An O atom (of a hydroxyl; neighbours In at 2.17 Å (which has 6 O), In at 2.24 Å (6 O), In at 2.28 Å (6 O); H at 0.988 Å; 0.99 Å from the defect) at interstitial H (charge +1; as a hydroxyl; nearest metals In at 2.3 Å, Ga at 2.6 Å, In at 2.6 Å, In at 2.7 Å and Ga at 2.9 Å) in a-InGaZnO (In:Ga:Zn = 2:2:1) (1 eV broadening, energy scale calibrated to ZnO's measured peak) was studied in r2SCAN with half a core hole (remark: such values missed their lab check; a learned potential made the glass), where its onset of the O K-edge absorption (where the cross-section reaches 0.25 Mb) equals 533.20 eV, its centroid of the O K-edge absorption (over 528 to 548 eV) equals 540.00 eV, its peak energy of the O K-edge absorption (1st of 3 peaks) equals 535.3 eV, its peak energy of the O K-edge absorption (2nd of 3 peaks) equals 540.2 eV and its peak energy of the O K-edge absorption (3rd of 3 peaks) equals 541.9 eV.